1. GeC2N4 (space group No. 224): DFT (PBEsol) volume 23.5 Å³/atom
2. copper indium aluminum oxide (CuIn2AlO5) (space group No. 156): r²SCAN+rVV10 volume 11.8 Å³/atom
3. PdPtSi2 (space group P4mm): HSE03 volume 14.2 Å³/atom
4. barium nickel indium oxide (BaNi4InO7) (space group No. 216), parallel spin configuration: DFT (PBEsol) volume 12.5 Å³/atom